At the MACE-MPA-0 (machine-learned potential) level, InAuSb2 in P3m1 shows a B_0 of 45 GPa.
According to MACE-MPA-0 (machine-learned potential), PbGe7 in P3m1 has a B_0 of 61 GPa.